Calculated properties

## Pt (platinum) (Fm3̄m, no. 225), step edge parallel to [010] between (100) terraces, non-reconstructed (301) vicinal slab, 1 ML step height, 5.9 Å terrace width
r2SCAN+rVV10 on rescaled PBEsol geometries results
remark: this method missed its lab check
step formation energy per period: 270 meV
step formation energy per length: 68.6 meV/Å